Sr3HfTi2O9 (P4/mmm), +1% equibiaxial strain in (001) / GGA-PBE / lattice parameter a: 4.069 angstrom / c lattice constant: 11.92 angstrom / ρ: 5.733 g/cc / mean nearest-neighbour (NN) spacing: 2.149 angstrom / shortest O–neighbor distance in the first coordination shell: 1.920 angstrom / longest center-to-vertex distance in the O coordination polyhedron: 2.098 angstrom